First-principles data

| crystal | case | theory | remark | result |
|---|---|---|---|---|
| β-Si3N4(0001) with 6.0 NH2 and 6.0 NH per nm² | reaction N-H* + SiHMe3 → N-SiMe3* + H2 (first ligand exchange), 1.50 nm² cell | transition-state theory on r²SCAN+rVV10 | this method missed its lab check on barriers | log10 of the reaction rate per free site (s⁻¹) from the gas phase at 1 Torr and 100 °C -18.6; log10 of the reaction rate per free site (s⁻¹) from the gas phase at 1 Torr and 200 °C -14.6; log10 of the reaction rate per free site (s⁻¹) from the gas phase at 1 Torr and 300 °C -12.0; log10 of the reaction rate per free site (s⁻¹) from the gas phase at 1 Torr and 400 °C -10.2; log10 surface reaction rate constant (s⁻¹, from the adsorbed state, 100 °C) -11.2; log10 surface reaction rate constant (s⁻¹, from the adsorbed state, 200 °C) -6.4 |
| clean (110) surface of GaAs | reaction CCl4(g) → CCl3* + Cl* (dissociative adsorption; CCl3 goes to the As atom and Cl to the Ga atom) at two top atoms that face each other across a trough (bare Ga and bare As), 1.35 nm² cell | transition-state theory on HSE06-D3(BJ)//r²SCAN+rVV10 | r2SCAN+rVV10 missed its lab check on barriers; its electronic state is in doubt; the path was followed in a higher electronic state | log10 of the reaction rate per free site in s⁻¹ from the gas at 1 Torr and 400 °C 0.8; log10 of the reaction rate per free site in s⁻¹ from the gas at 1 Torr and 550 °C 1.2; log10 of the reaction rate per free site in s⁻¹ from the gas at 1 Torr and 700 °C 1.5; log10 k_ads→TS (k in s⁻¹) at 400 °C 7.5; log10 k_ads→TS (k in s⁻¹) at 550 °C 8.5; log10 k_ads→TS (k in s⁻¹) at 700 °C 9.2 |